formula & case & functional & remark & seg. energy (5th → 3rd atomic plane, negative if the 3rd is preferred) [eV] \\
\hline
(2×2) reconstruction of clean GaAs(111)B & neutral Se atom on As's site, 1.66 nm² simulation cell & r2SCAN+rVV10 & this method missed its lab check; includes a rearrangement of the surface; its electronic state is in doubt & -0.13 \\